Computed values

## KNi2Se2 (I4/mmm), (100) surface, 3.9 Å film
WC results
density of states within about 0.2 eV of the Fermi level: 0.882 states/eV per atom